First-principles data

PdAu6Al2 intermetallic (C2/m) by r2SCAN → magnitude of C_Q(Al) 4.52 MHz, position of the highest-frequency peak in the aluminum NQR spectrum 1.24 MHz